crystal; system; theory; minimum Ta–Ta bond length [Å]; d_max(Ta–Ta) [Å]; interatomic distance of the Ta-O bond (substrate to adsorbate) [Å]
adsorbate-free Ta(110); "surface Ta atom (bonded to 10 Ta, and to O of the adsorbate; 0.1 Å above the adsorbate-free surface's top heavy atom; one of 3 alike) beside adsorbed atomic O, 0.81 nm⁻² coverage"; r2SCAN+rVV10; 2.81; 3.33; 2.03